Computed values

dissociative electron ionisation of an isolated NI molecule into N⁺, neutral I and 2 outgoing electrons by PBE0-D3(BJ)//ωB97X-D3(BJ) (remark: not checked against measurements) -> minimum energy thermochemically required for the reaction at 0 K 16.53 eV
gas-phase dissociative electron attachment e⁻ + PhPO3H2 → C6H6O2P (SMILES O=[P](O)c1ccccc1) + OH⁻, parent molecule: phenylphosphonic acid by PBE0-D3(BJ)//ωB97X-D3(BJ) (remark: not checked against measurements) -> minimum energy thermochemically required for the reaction at 0 K 3.28 eV
the gas-phase dissociative ionization e⁻ + NiH2 → NiH⁺ + H + 2 e⁻ by r2SCAN-D4//ωB97X-D3(BJ) (remark: not checked against measurements; a ground state's spin is unsure) -> minimum energy thermochemically required for the reaction at 0 K 10.75 eV
gas-phase dissociative ionization e⁻ + AgCp → Ag + Cp⁺ + 2 e⁻ by B2GP-PLYP-D3(BJ)//ωB97X-D3(BJ) (remark: not checked against measurements) -> minimum energy thermochemically required for the reaction at 0 K 9.80 eV